Computed values

Task: estimate the GGA-PBE result for VScH2 in Pmmm, No. 47.
Answer: density of states within about 0.2 eV of the Fermi level 0.592 states/eV per atom

Q: What does LDA give for AlMo2W in Ama2, No. 40 (+2.4% uniaxial deformation along [001], cell otherwise fixed)?
A: The density of states within about 0.2 eV of the Fermi level is 0.457 states/eV per atom.

Q: What does GGA-PBEsol give for Pt2Co3Re3 in P-6m2, No. 187 (shear strain of +2.25% between the [11-20] and [0001] directions)?
A: The density of states within about 0.2 eV of the Fermi level is 0.974 states/eV per atom, the spin polarisation near the Fermi level is -22.43 %, the largest spin moment on one atom is 0.848 μB, the energy relative to the unstrained cell is 2.649 meV/atom and the shear stress is 2.861 GPa.

Q: What does LDA give for LiMg2Pt in Fm-3m?
A: The density of states within about 0.2 eV of the Fermi level is 0.350 states/eV per atom and the mean Fermi velocity is 8.411 10⁵ m/s.

Task: estimate the PBE+D3(BJ) result for InB3N4 in P-6m2, No. 187.
Answer: density of states within about 0.2 eV of the Fermi level 0.084 states/eV per atom

Task: estimate the GGA-PBEsol result for Sn2Pb2Cu in Ccc2, No. 37.
Answer: density of states within about 0.2 eV of the Fermi level 0.516 states/eV per atom

Q: What does GGA-PBEsol give for TiCrO2 in P-3m1?
A: The density of states within about 0.2 eV of the Fermi level is 0.812 states/eV per atom, the mean Fermi velocity is 1.844 10⁵ m/s, the spin polarisation near the Fermi level is 29.34 % and the largest spin moment on one atom is 3.550 μB.

Task: estimate the PBE+D3(BJ) result for SnSeTe in P-3m1, No. 164.
Answer: density of states within about 0.2 eV of the Fermi level 0.461 states/eV per atom

Q: What does GGA-PBE give for SnIn3Ag3Sb in Pm, No. 6 (under biaxial strain of +2.4% in the (010) plane, other dimensions fixed)?
A: The density of states within about 0.2 eV of the Fermi level is 0.390 states/eV per atom, the energy relative to the unstrained cell is 7.498 meV/atom and the mean in-plane stress, positive in tension is 1.941 GPa.

Q: What does revPBE give for CuS in P42/mmc?
A: The density of states within about 0.2 eV of the Fermi level is 0.420 states/eV per atom and the mean Fermi velocity is 5.827 10⁵ m/s.

Q: What does GGA-PBE give for LiZn4PBi2 in P4/mmm, No. 123 (remark: doubtful)?
A: The density of states within about 0.2 eV of the Fermi level is 0.152 states/eV per atom.

Task: estimate the GGA-PBE result for TiNb2TaC4 in P2/m (+1.2% biaxial strain in the (100) plane).
Answer: density of states within about 0.2 eV of the Fermi level 0.353 states/eV per atom, energy relative to the unstrained cell 5.338 meV/atom and mean in-plane stress, positive in tension 6.775 GPa